Crystal & Space group & Case & Theory & Remark & Result \\
\hline
gallium mononitride & - & Fe-As pair (FeGa–AsN), q = 0, S = 5/2, approximately C_3v symmetry & r2SCAN on HSE06 geometries & - & total spin-up minus spin-down population of the As atoms 0.19 electrons; total spin-up minus spin-down population of the Fe atoms 3.85 electrons; total spin-up minus spin-down population of the Ga atoms 0.18 electrons; total spin-up minus spin-down population of the N atoms 0.77 electrons \\
zinc-blende GaAs & F-43m & Sn on Ga's site next to a vacancy of Ga, charge -1, spin 1/2, about C1 symmetry & HSE & probably depends on the cell's size; sensitive to the k-mesh & total spin-up minus spin-down population of the As atoms 0.86 electrons; total spin-up minus spin-down population of the Ga atoms 0.14 electrons; total spin-up minus spin-down population of the Sn atoms 0.00 electrons \\